Calculations on rutile TiO2 (space group P42/mnm) with GW (G0W0@LDA) yield a calculated direct gap E_g,dir of 3.271 eV. In the lab, TiO2 (P42/mnm) shows a smallest direct gap of 3.2 eV (rutile).